DFT results

| compound | symmetry | case | theory | E_form [eV per atom] |
|---|---|---|---|---|
| Sr4CuAuBi2 intermetallic | No. 123 | (1+1) SL | HSE06 | -0.74 |